Calculated properties

Ge2TeSe in Pm by hybrid DFT (HSE06) (remark: doubtful: it includes the strain energy of another functional's geometry) → ΔH_mix relative to GeTe (R3m) and GeSe (R3m) 23.21 meV atom⁻¹